{"compound": "SbSeI", "space_group": "Pnma", "method": "derived from a calculation of effective masses (r2SCAN on HSE06+D3's structure, without spin-orbit coupling)", "limited m*_DOS for electrons (r2SCAN) [m_e]": 0.92}